Q: What does r2SCAN with a full core hole give for an O atom (neighbours Zn at 1.89 Å (which has 4 O), Zn at 2.02 Å (4 O), In at 2.04 Å (5 O), Zn at 2.14 Å (4 O)) in amorphous 4:2:3 indium-gallium-zinc oxide (pristine, quenched model 4, 1 eV broadening, energies calibrated against the measured ZnO peak) (remark: such values missed their lab check; a learned potential made the glass)?
A: The oxygen K-edge photoabsorption onset (defined by σ reaching 0.25 Mb) is 531.71 eV, the spectral centroid E_c of the oxygen K-edge absorption in the range 528 to 548 eV is 538.75 eV, the O K-edge XAS peak position (1st of 3 peaks) is 533.9 eV, the O K-edge absorption peak energy (2nd of 3 peaks) is 535.3 eV and the O K-edge XANES peak position (peak 3 of 3) is 543.7 eV.

Q: What does LAK with a full core hole on r2SCAN geometries give for an O atom (neighbours Zn at 1.91 Å (which has 4 O), Zn at 2.06 Å (5 O), Zn at 2.08 Å (4 O), In at 2.15 Å (5 O)) in amorphous oxide of In and Zn in the atomic ratio 1:3 (pristine, quenched model 1, 1 eV broadening, energies calibrated against the measured ZnO peak) (remark: such values missed their lab check; a learned potential made the glass)?
A: The oxygen K-edge photoabsorption onset (defined by σ reaching 0.25 Mb) is 531.40 eV, the spectral centroid E_c of the oxygen K-edge absorption in the range 528 to 548 eV is 538.51 eV, the O K-edge XAS peak position (1st of 3 peaks) is 533.8 eV, the O K-edge absorption peak energy (2nd of 3 peaks) is 538.0 eV and the O K-edge XANES peak position (peak 3 of 3) is 541.1 eV.